First-principles data

TiCo<sub>6</sub>Ge<sub>3</sub>Si<sub>3</sub> in P6mm, no. 183; DFT (PBE) (remark: doubtful: it includes the strain energy of another functional's geometry); E<sub>f</sub> -0.4 eV per atom